With PBEsol, we obtain for the band of the Ta-O stretch of OH bonded to Ta (one mode per cell) at the reacting site after the step Ta-O-H* + HfCl4 → Ta-O-HfCl3* + HCl (earlier: TaCl5 binds at O-H and loses Cl as HCl, then H2O replaces the grafted group's Cl with OH, releasing HCl (four times)) on α-cristobalite SiO2(101) with 4.9 single silanols per nm² (1.6 nm² cell) (remark: not checked against measurements; the product may have lower forms; less sure, as it couples to atoms that were held) an absolute IR intensity A per cell (E-field perpendicular to the surface) of 120 km/mol.